DFT results

orthorhombic CsTbZnS₃ [Cmcm, orthorhombic]; r2SCAN+rVV10 (remark: 4f levels left out); computed band gap: 2.95 eV
orthorhombic La₈AgIn₂ [Immm, orthorhombic]; DFT (r2SCAN); volume: 32.4 Å³/atom
triclinic Sr₃Ca₅Co₄Fe₄O₂₄ [P1, triclinic]; r2SCAN+U; nearest neighbours (Co–O): 1.77 Å; nearest neighbours (Fe–O): 1.83 Å; nearest neighbours (Ca–O): 2.34 Å; nearest neighbours (Sr–O): 2.45 Å
tetragonal CsAcW₂O₇ [P4/mmm, tetragonal]; r2SCAN+U; electrons per atom (filled shells, W 5d): 3.3; band centre from the valence band top (filled shells, W 5d): -5.41 eV; electrons per atom (filled shells, O 2p): 4.9; band centre from the valence band top (filled shells, O 2p): -4.65 eV
cubic Ti₂MnRu [Fm3̄m, cubic]; DFT (r2SCAN); site moments (Ti): -0.50 μB; site moments (Mn): 1.71 μB; site moments (Ru): 0.24 μB
trigonal La₂TeS₂ [P3̄m1, trigonal]; r2SCAN+rVV10 shifted to the HSE06 gap; refractive index at 589 nm (across c): 2.75; refractive index at 589 nm (along c): 2.72
tetragonal TiNbSb [I4/mmm, tetragonal]; DFT (r2SCAN); log moment slope with log volume: 8.78; hydrostatic bulk modulus: 108 GPa
SrBi2IrO6 [P21/c]; DFT (r2SCAN); elastic constant (C44): 27.8 GPa; elastic constant (C55): 50.4 GPa; elastic constant (C66): 35.2 GPa; elastic constant (C15): -13.9 GPa; elastic constant (C25): -0.7 GPa; elastic constant (C35): -15.4 GPa
orthorhombic Ca₆Rh₂Pt [Immm, orthorhombic]; DFT (r2SCAN); computed band gap with spin-orbit coupling: 0.00 eV
triclinic C₉H₁₃N₅O₆ [P1̄, triclinic]; r2SCAN+rVV10 shifted to the HSE06 gap; refractive index at long wavelengths: 1.84; electronic permittivity: 3.39; refractive index at 589 nm: 1.95; birefringence at long wavelengths: 0.578; birefringence at 589 nm: 0.748; Abbe number: 8.1
monoclinic CaV₅O₇ [P2₁/c, monoclinic]; r2SCAN+U; largest spin moment within a sphere: 2.07 μB
orthorhombic bismuth [Cmmm, orthorhombic]; r2SCAN+rVV10; interband ε2 (0.5 eV): 106; interband ε2 (0.75 eV): 88; interband ε2 (1 eV): 39; interband ε2 (1.25 eV): 17; interband ε2 (1.5 eV): 9.1; interband ε2 (2 eV): 3.3
monoclinic HfFe₃Zn₉ [C2/m, monoclinic]; DFT (r2SCAN); plasma frequency: 2.96 eV; rms Fermi velocity: 3.55 ×10⁵ m/s; resistivity times mean free path: 21.4 ×10⁻¹⁶ Ω m²; lowest plasma frequency: 2.82 eV; highest plasma frequency: 3.20 eV; resistivity times mean free path along best axis: 19.0 ×10⁻¹⁶ Ω m²
rhombohedral RbBS₂ [R3̄c, rhombohedral]; r2SCAN+rVV10 shifted to the HSE06 gap; refractive index at long wavelengths: 1.90; electronic permittivity: 3.63; refractive index at 589 nm: 1.97; birefringence at long wavelengths: 0.326; birefringence at 589 nm: 0.380; Abbe number: 18
triclinic C₁₂H₁₀F₃N₃O [P1̄, triclinic]; r2SCAN+rVV10; elastic constant (C24): -1.0 GPa; elastic constant (C25): -1.0 GPa; elastic constant (C26): 0.2 GPa; elastic constant (C34): 2.3 GPa; elastic constant (C35): -0.3 GPa; elastic constant (C36): -0.7 GPa
monoclinic Pb₃Pa₂Se₈ [C2/m, monoclinic]; hybrid DFT (HSE06); computed least direct gap: 1.63 eV; computed band gap with spin-orbit coupling: 1.22 eV; computed least direct gap with spin-orbit coupling: 1.22 eV
ZrGe3 [Cmcm]; DFT (r2SCAN); states at the Fermi level per eV per atom of its element (Zr 4d): 0.38; states at the Fermi level per eV per atom of its element (Ge 4s): 0.038; states at the Fermi level per eV per atom of its element (Ge 4p): 0.14
tetragonal BaZnH₄ [I4₁/amd, tetragonal]; DFT (r2SCAN); volume: 14.0 Å³/atom
rhombohedral MnPdTe₂ [R3m, rhombohedral]; r2SCAN+rVV10; quadrupole coupling size (Pd): 3.30 MHz; highest NQR line (Pd): 0.990 MHz
orthorhombic TbNiSn [Pnma, orthorhombic]; DFT (r2SCAN); resistivity times mean free path along worst axis: 25.0 ×10⁻¹⁶ Ω m²
K5PdAuO2 [P4/mmm]; hybrid DFT (HSE06); computed band gap: 1.03 eV
C4HN7O3 [P21/c]; hybrid DFT (HSE06); computed band gap: 3.25 eV
Sm2CoMnO6 [P21/c]; r2SCAN+U; hole mass (at 8° from the normal to the ab plane): 2.0 m_e; hole mass (along b): 2.9 m_e; hole mass (at 8° from a): 3.2 m_e
hexagonal Lu₃Mn₃Ga₂Si [P6̄2m, hexagonal]; DFT (r2SCAN); quadrupole coupling size (Mn): 23.7 MHz; highest NQR line (Mn): 6.41 MHz; field gradient Vzz (Ga): 2.40 ×10²¹ V/m²; field gradient's asymmetry (Ga): 0.46; quadrupole coupling size (Ga): 9.93 MHz; highest NQR line (Ga): 5.14 MHz
tetragonal MgMnPd₆ [I4mm, tetragonal]; DFT (r2SCAN); magnetic moment: 0.66 μB/atom
tetragonal Mg₃Zn₂Ga [P4/mmm, tetragonal]; DFT (r2SCAN); nearest neighbours (Mg–Zn): 2.82 Å; nearest neighbours (Mg–Ga): 2.90 Å
hexagonal UIrAl [P6̄2m, hexagonal]; DFT (r2SCAN); states at Fermi level with spin-orbit coupling: 0.62 per eV per atom
tetragonal SrPt₃Ge [I4mm, tetragonal]; DFT (r2SCAN); elastic constant (C11): 182 GPa; elastic constant (C12): 91.3 GPa; elastic constant (C13): 114 GPa; elastic constant (C33): 225 GPa; elastic constant (C44): 50.3 GPa; elastic constant (C66): 41.5 GPa
monoclinic LiBr·2H₂O [P2₁/c, monoclinic]; r2SCAN+rVV10; electrons per atom (filled shells, O 2p): 5.0; band centre from the valence band top (filled shells, O 2p): -4.34 eV; electrons per atom (filled shells, H 1s): 0.4; band centre from the valence band top (filled shells, H 1s): -6.95 eV; electrons per atom (filled shells, Br 4p): 5.6; band centre from the valence band top (filled shells, Br 4p): -0.61 eV
tetragonal Eu₂SbH [P4/nmm, tetragonal]; DFT (r2SCAN); site moments (Sb): -0.13 μB
rhombohedral PtAg₂Au [R3̄m, rhombohedral]; DFT (r2SCAN); states at Fermi level with spin-orbit coupling: 0.34 per eV per atom
orthorhombic La₂Co₃Ge₅ [Ibam, orthorhombic]; DFT (r2SCAN); electrons per atom (filled shells, Ge 4s): 1.4; band centre from the Fermi level (filled shells, Ge 4s): -8.70 eV; electrons per atom (filled shells, Ge 4p): 2.8; band centre from the Fermi level (filled shells, Ge 4p): -3.28 eV